Computed values

gaseous Cu(dmae)2, name: bis(2-dimethylaminoethoxo)copper | ωB97X-D3(BJ) | center–ligand internuclear distance R(Cu–O) 1.878 Å | center–ligand internuclear distance R(Cu–N) 2.064 Å | N–Cu–N valence angle 179 deg | narrowest N–Cu–O angle 87 deg | max. bond angle N-Cu-O 93 deg | O–Cu–O valence angle 176 deg